Calculations on BeGePAs (space group I212121) with r2SCAN yield a directionally averaged hole effective mass (harmonic mean) of 0.240 m_0 and a frequency of the highest optical mode at Γ in the computed cell of 569.4 1/cm. Calculations on ScLaPt2Al2 (space group P-3m1) with r²SCAN+SOC yield a DOS within ~0.2 eV of EF of 0.660 states/eV per atom. Calculations on SrHg3Ga (space group I4mm) ([100] axis strained uniaxially by +1.5%) with PBEsol yield a DOS within ~0.2 eV of EF of 0.427 states/eV per atom, an E_strained − E_unstrained of 0.754 meV/atom and a uniaxial stress σ (positive in tension) of 0.677 GPa. With PBEsol, we obtain for BaCa3Se4 (space group Pm-3m) a volume of 28.3 Å³ per atom. With r2SCAN, we obtain for MgIrNi2C (space group P4/mmm) a resistivity ρ at 300 K of 35.9 μΩ cm. Calculations on SrLaCo2N2 (space group P-4m2) (using the SrLaRh2N2 cell parameters) with PBEsol yield a magnetic moment per atom of 0.12 Bohr magnetons per atom. Calculations on ZrNb2Mo3 (space group P4/mmm) (using the TiNb2Mo3 cell parameters) with PBEsol yield a DOS within ~0.2 eV of EF of 0.874 states/eV per atom, a directionally averaged bare plasma frequency of 7.971 eV, an ωp (basal plane) of 8.191 eV, a bare c-axis plasma frequency ωp,c of 7.511 eV, a directionally averaged resistivity–mean free path product of 6.017 10⁻¹⁶ Ω m² and a ρλ perpendicular to the c-axis of 5.731 10⁻¹⁶ Ω m². Calculations on Ag2O3 (silver(III) oxide) (space group Fdd2) with revM06 yield a calculated Eg of 3.66 eV. Calculations on BSi2As (space group I-42d) with PET-OMAD-S (machine-learned potential) (remark: without LO-TO splitting) yield a highest-frequency Γ mode without LO–TO splitting of 753 1/cm. Calculations on LuHfZr2N (space group P4/mmm) with PET-MAD-S 1.6 (machine-learned potential) yield a K0 of 118 GPa. Calculations on Ni3Si (trinickel silicide) (space group Pm-3m) ([110] axis strained uniaxially by +2%) with HSE03 yield a volume of 10.5 Å³ per atom. With optB88-vdW, we obtain for Hf2ZrS2Se4 (space group C2/m) a directionally averaged hole effective mass (harmonic mean) of 0.374 m_0. With r2SCAN, we obtain for MnAl (manganese aluminum) (space group Pm-3m) (+2% equibiaxial strain in (111), other strain components zero) a lowest zone-centre optic mode frequency (negative when imaginary) of 280.9 1/cm. With SCAN+rVV10, we obtain for NiCu3 (space group Pm-3m) (using the PtCu3 cell parameters) a DOS within ~0.2 eV of EF of 0.649 states/eV per atom, a Fermi-surface average of vF of 4.054 10⁵ m/s and a largest atomic spin magnetic moment of 0.000 Bohr magnetons. Calculations on CuPdZnGa (space group F-43m) with PBEsol (remark: without LO-TO splitting) yield a highest-frequency Γ mode without LO–TO splitting of 186 1/cm. Calculations on WPd2 (space group Immm) (ε_biax = +2% in the (001) plane) with r²SCAN+D3(BJ) yield a DOS within ~0.2 eV of EF of 0.542 states/eV per atom, a Fermi-surface average of vF of 5.375 10⁵ m/s, an E_strained − E_unstrained of 18.41 meV/atom and an average of the two in-plane principal stresses (tension taken as positive) of 9.778 GPa. Calculations on β-sodium disulfide with HSE06 yield a frequency of the highest optical mode at Γ in the computed cell of 472.3 1/cm. Calculations on Mg3ZnO4 (space group Pm) with r²SCAN+D3(BJ)-ATM yield a static dielectric constant of 6.3. With WC, we obtain for InTaO4 (space group Cmmm) a calculated minimum direct band gap of 2.466 eV. Calculations on CsRbAu2O4 (space group Amm2) (under 1 GPa) with mBJ yield a calculated Eg of 2.82 eV. Calculations on LaScGa2 (space group P4/mmm) ([001] axis strained uniaxially by +1%) with HISS yield a volume of 22.6 Å³ per atom. Calculations on HfNbO4 (space group I-4m2) (under 8 GPa) with r2SCAN yield a volumetric change of -4.509 %. Calculations on HfAuAg (space group I4mm) with r2SCAN yield a ρλ perpendicular to the c-axis of 24.43 10⁻¹⁶ Ω m² and a (ρλ)_c of 44.15 10⁻¹⁶ Ω m². Calculations on InFBrI (space group R3m) with HSE06+D3 (remark: without LO-TO splitting) yield a highest-frequency Γ mode without LO–TO splitting of 267 1/cm. Calculations on MgAl2Te4 (space group P-42m) (using the MgGa2Te4 cell parameters) with rMGGAC yield a calculated Eg of 2.52 eV. Calculations on Ga3AlAs2Sb2 (space group P3m1) with HSE06 yield a calculated minimum direct band gap of 0.251 eV. With SCAN+rVV10, we obtain for HHgCl3 (space group P-1) a calculated Eg of 3.23 eV. Calculations on KLiBe2Sb2 (space group P-3m1) with r2SCAN yield a directionally averaged hole effective mass (harmonic mean) of 0.288 m_0. With HSE06, we obtain for CrIn2SbO8 (space group Cmmm) a volume of 11.6 Å³ per atom. With r2SCAN, we obtain for Rb2ZnH4 (space group I4/mmm) a volume of 16.1 Å³ per atom. Calculations on MgIr3 (space group Imm2) (-2.25% equibiaxial strain in (001), other strain components zero) with PET-OMat-S (machine-learned potential) yield a lowest zone-centre optic mode frequency (negative when imaginary) of 127.0 1/cm. With r2SCAN, we obtain for InGaAlN3 (space group P3m1) ([0001] axis strained uniaxially by +1%) a lattice constant a of 3.257 Å, a lattice constant c of 8.163 Å, a mass density of 5.616 g/cm^3, a mean nearest-neighbour distance of 1.948 Å, a d_min(In–first shell) of 2.090 Å and a maximum distance from In to its first-shell neighbors of 2.200 Å.